Simulation summary

Calculations on [Ce(H2PO4)2(H2O)7]2+ (solvent: water) (tricapped trigonal prismatic, singlet, ligand bound by 2 phosphoryl O, protonated at phosphoryl O ×4; ligand, in any protonation state: phosphate) with ωB97M-V/SMD//B3LYP-D4 with no outer waters yield a HOMO energy of -11.050 eV, an energy of the lowest unoccupied molecular orbital (which may be diffuse) of -2.785 eV, a continuum solvation energy of -1128.8 kJ mol⁻¹ and a total dipole moment (COM origin) of 38.20 D.
Calculations on an O atom (bonded to 1 In and 2 Ga; 2.88 Å from the defect) at interstitial H (charge +1; as a hydroxyl; nearest metals Ga at 2.3 Å, Ga at 2.5 Å, In at 2.5 Å, Ga at 2.6 Å and Ga at 3.0 Å) in amorphous indium-gallium oxide (1:5 In:Ga) with r²SCAN (remark: such values missed their lab check; a learned potential made the glass) yield a ¹⁷O NMR quadrupolar coupling parameter C_Q of 4.06 MHz and an EFG tensor asymmetry of 0.16.
Calculations on an N atom (in C12H33N4Zr; bonded to H, 2 C and Zr; donating an H bond to O) of reacted Zr(NEtMe)4 (turned into C12H33N4Zr (with H from the slab, on O)) on β-Si3N4(0001) surface with 6.0 OH and 6.0 NH groups per nm² (areal coverage of 0.67 per square nanometer) with r²SCAN+rVV10 (remark: the surface is metastable, as it has a lower form; other products may be lower) yield an interatomic distance between bonded N and H atoms of 1.02 angstrom, a smallest bond length d(N–C) of 1.48 angstrom, a longest N–C bond length of 1.49 angstrom, an interatomic distance between bonded N and Zr atoms of 2.40 angstrom, a H···O distance of the donated hydrogen bond of 2.11 angstrom and a height above the topmost non-hydrogen atom of the adsorbate-free surface of 2.2 angstrom.
Calculations on the reaction CH3(g) + H* → CH4(g) (abstraction by a radical) at a surface N atom on hydrogen-covered AlN(000-1) (three in four outer atoms covered by H, A = 1.00 nm²) with r²SCAN+rVV10 (remark: this method missed its lab check on barriers) yield an energy barrier relative to the adsorbed reactants of 0.48 eV, a barrier height measured from the separated reactants of 0.27 eV and a transition-state energy relative to the adsorbed products of 0.41 eV.
Calculations on the gas-phase abstraction Co(EtCp)2 + OH → Co(cyclo[C(CHCH3)CHCHCHCH])(EtCp) + H2O with ωB97X-D3(BJ) yield a triplet-path activation entropy from the free reactants (298 K, 1 bar) of -131.2 J/(mol K) and a ΔZPE‡ relative to separated reactants (triplet path) of -5.2 kJ mol⁻¹.
Calculations on a C atom (in C2H5Zn; bonded to 3 H and C) of the adsorbed product of the step S-H* + ZnEt2 → S-ZnEt* + C2H6 on zinc-blende ZnS(110) with one H2S per top-layer Zn, one third dissociated to SH + H (areal coverage of 0.82 per square nanometer) with HSE06 ΔSCF on r²SCAN+rVV10 geometries (remark: its lab check passed, but had no case like this; the surface is metastable, as it has a lower form; the product may have lower forms) yield a C 1s binding energy (referenced to the vacuum level of the adsorbate-free surface, calibrated to one measured line) of 288.76 eV.
With HSE, we obtain for interstitial Pt in zinc-blende GaAs [F-43m] (net spin 1 μB at charge +1 and 0 μB at charge 0) (remark: from an extrapolated curve; such barriers missed their lab check, and real ones can be far lower) an electron capture barrier from Marcus theory (initial charge state +1) of 0.89 eV, a classical activation energy for hole capture at charge 0, from the CC diagram of 0.00 eV and a ΔEb for h⁺ capture (Marcus), initial charge state 0 of 0.00 eV.
Calculations on H at an interstitial site in amorphous In-Ga-Zn oxide (In:Ga:Zn = 2:1:1 at. ratio) (N = 171 atoms, sample 3) with r²SCAN + transition-state theory (remark: a learned potential made the glass; the activation energy is too high, to judge by measurements) yield a defect diffusivity at 100 °C in charge state +1, as log10(D in cm²/s) of -17.3, a defect diffusivity at 200 °C in charge state +1, as log10(D in cm²/s) of -13.9, a defect diffusivity at 300 °C in charge state +1, as log10(D in cm²/s) of -11.7 and a defect diffusivity at 400 °C in charge state +1, as log10(D in cm²/s) of -10.1.
With RPBE ΔSCF on r²SCAN+rVV10 geometries, we obtain for an F atom (bonded to C, and to Ti of the surface) of intact adsorbed octafluorocyclobutane on clean (001) face of TiSi2 in the C54 structure (areal coverage of 0.64 per square nanometer) (remark: its lab check passed, but had no case like this; the thin slab distorts; the surface is metastable, as it has a lower form; at best metastable, as a reacted form is lower) a BE(F 1s) relative to the Fermi edge with single-line experimental calibration of 688.50 eV.
Calculations on an O atom (in C6H15O3Si; bonded to C and Si, and to Hf of the surface; O-C 1.45 Å, O-Si 1.63 Å, O-surface Hf 2.68 Å) of reacted Si(OEt)4 (split into C6H15O3Si (on Hf and O) and C2H5O (on Hf)) on bare monoclinic HfO2(001) (coverage 0.95 per nm²) with r²SCAN ΔSCF on r²SCAN+rVV10 geometries (remark: its lab check passed, but had no case like this; the surface is metastable, as it has a lower form; other products may be lower) yield an O 1s binding energy (referenced to the vacuum level of the adsorbate-free surface, calibrated to one measured line) of 538.77 eV, an oxygen 1s core-electron binding energy shift (ΔCEBE) from the same level in the substrate of 2.72 eV, an O 1s initial-state shift vs. the substrate line of 1.60 eV and an O 1s core-level shift from the substrate line (final-state part only) of 1.12 eV.
With LAK on r²SCAN geometries, we obtain for a Zn atom (neighbours O at 1.94, 1.97 and 2.02 Å; H at 1.68 Å; nearest metal Zn at 2.94 Å; 1.68 Å from the defect) at an O vacancy holding one H (charge +1; as H on metal; the missing O was bonded to 2 In and 2 Zn; nearest metals Zn at 1.9 Å, In at 2.3 Å, Zn at 2.6 Å, In at 2.7 Å and Zn at 3.1 Å) in amorphous indium-zinc oxide (1:2 In:Zn) (remark: such values missed their lab check; a learned potential made the glass) an electric quadrupole interaction constant C_Q(⁶⁷Zn) of -15.4 MHz and an EFG tensor asymmetry of 0.81.
Calculations on a chlorine–fluorine defect pair (Cl(O)–F(i)) in m-ZrO2 (charge +1, spin 1/2, on the O site with 3 Zr at a mean 2.09 Å, about C1 symmetry, nucleus: Zr with 7 O at 2.04 to 2.36 Å and 1 Cl at 2.92 Å, 2.18 Å from the atom with the most spin) with r²SCAN on HSE06 geometries (remark: this charge is never the stable one; the isotropic part lacks core polarization; in a test radical the isotropic part was over 25% off the all-electron value) yield a ⁹¹Zr anisotropic hyperfine coupling constant b (A∥ = a + 2b) of 0.49 MHz.